First-principles data

Crystal & Symmetry & Case & Method & Result \\
\hline
CdZnMgSeTe$_{2}$ & C2 & - & r²SCAN & total (electronic + ionic) dielectric constant 9.4 \\
HfAuCu4 & F-43m & +2% biaxial strain in the (001) plane, other dimensions held & PBEsol & lowest q = 0 optical phonon frequency ν$_{opt}$ (minus sign if imaginary) 88.37 cm-1 \\